Simulation summary

According to AM05, the (010) surface of NbMo (Cmmm) (9.2 Å film) (remark: doubtful: it includes the strain energy of another functional's geometry) has a γ$_{surf}$ of 2.81 J m-2.
At the r2SCAN+SOC level, the rhombohedral Co1 Ge1 Ni1 Si3 (11$\bar{2}$0) surface (R3m) (5.8 Å film) (remark: doubtful: it includes the strain energy of another functional's geometry) shows a γ$_{surf}$ of 1.58 J m-2.